crystal; symmetry; method; remark; formation energy [eV per atom]; experiment
rhombohedral Ba₃PtAu₂As₃; R32; PBEsol; -; -0.96; -
rhombohedral Cu₈SF₆; R3̄; PET-MAD-S 1.6 (machine-learned potential); -; -0.98; -
monoclinic Ra₃Sr₃SO₅; Cm; HSE06; doubtful: it includes the strain energy of another functional's geometry; -2.42; -
orthorhombic Sc₃Ru₂Ni; Cmmm; HSE06; doubtful: it includes the strain energy of another functional's geometry; -0.72; -
trigonal SnGe₄Si; P3m1; MS2; -; 0.07; -
Ga2B4As3Sb3; P3m1; r2SCAN; -; 0.07; -
orthorhombic NbV₂C; Cmcm; LAK; doubtful: it includes the strain energy of another functional's geometry; -0.41; -
orthorhombic rhodium monoarsenide; Pnma; HSE06; -; -0.70; -
orthorhombic Mg₅TiGa₂; C222; MACE-MPA-0 (machine-learned potential); -; -0.04; -
cubic Ba₂ZrSnO₆; Fm3̄m; SevenNet-0 (machine-learned potential); -; -2.78; -
MgHgZn2O4; Pmm2; LDA; doubtful: it includes the strain energy of another functional's geometry; -1.66; -
monoclinic scandium sesquisulfide; P2₁/m; PET-OMat-S (machine-learned potential); -; -1.88; Sc2S3 (Fddd): formation enthalpy = -1171.5 kJ/mol, or -2.4284 eV/atom (298 K)